DFT results

r2SCAN meta-GGA run on CeCu2GeSi [I4mm, tetragonal] finished: net magnetization = 0.1 Bohr magnetons per atom
r2SCAN meta-GGA run on CrN3TiV [P-3m1, trigonal] finished: net magnetization = 0.6 Bohr magnetons per atom
GGA-PBEsol run on cobalt(II) chloride, sheet, untwisted bilayer, Cl over a subsurface Cl site of the other layer finished: net magnetization = 1.0 Bohr magnetons per atom
r2SCAN meta-GGA run on Al4MnNi3 [P4/mmm, tetragonal] finished: net magnetization = 0.3 Bohr magnetons per atom
GGA-PBEsol run on CoNi2Pt2 [R3m, rhombohedral] finished: net magnetization = 0.7 Bohr magnetons per atom
r2SCAN meta-GGA run on FeNiPdPt [Pmmm, orthorhombic] finished: net magnetization = 1.3 Bohr magnetons per atom
PW91 run on CoIrRu [P3m1, trigonal] (remark: doubtful) finished: net magnetization = 0.4 Bohr magnetons per atom
DFT-LDA run on FeCo2BSn [P4/mmm] finished: net magnetization = 0.1 Bohr magnetons per atom